Calculated properties

rev-vdW-DF2 run on NbTa (Fd-3m, No. 227) (remark: without LO-TO splitting) finished: top zone-centre optical mode = 203 1/cm
HSE06 run on NbZr2C (Cmcm), +1% biaxial strain in the (010) plane (remark: without LO-TO splitting) finished: top zone-centre optical mode = 502 1/cm
HSE06 run on Ni4Mo (I4/m, No. 87), -1.5% (001) biaxial strain (remark: without LO-TO splitting) finished: top zone-centre optical mode = 271 1/cm
SevenNet-l3i5 (machine-learned potential) run on Sc2PbSnO6 (R3), +1% biaxial strain in the (0001) plane (remark: without LO-TO splitting) finished: top zone-centre optical mode = 614 1/cm
PBEsol run on Cr3Ta4 (P6/mmm, No. 191) (remark: without LO-TO splitting) finished: top zone-centre optical mode = 307 1/cm
PET-OMAD-S (machine-learned potential) run on MoTa3AsP3 (Amm2, No. 38) (remark: without LO-TO splitting) finished: top zone-centre optical mode = 395 1/cm
HSE06 run on NaLi3Be2S4 (Cm), at 4 GPa (remark: without LO-TO splitting) finished: top zone-centre optical mode = 643 1/cm
HSE06 run on OsNaCsO4 (I-4, No. 82) (remark: without LO-TO splitting) finished: top zone-centre optical mode = 930 1/cm